compound  system  method  remark  distance between the attacked La and the leaving O [Å]  distance of the molecule's oxygen atom from the attacked lanthanum atom [Å]  interatomic distance between the reacting molecule's O and the migrating H [Å]  distance between the leaving O and the transferred H [Å]
a-La₂Si₂O₇  reaction La-O + CH3OH → La-OCH3 + H-O of one molecule with one La-O bond, at one 2.74 Å bond picked as typical, with the attacked La bonded to 7 O, and the leaving O to 4 La at angles of 94°, 105° and 133° to the bond, with the molecule beside it, before it reacts  r2SCAN+rVV10  a learned potential made the glass; other bonds change too  3.63  2.37  1.19  3.52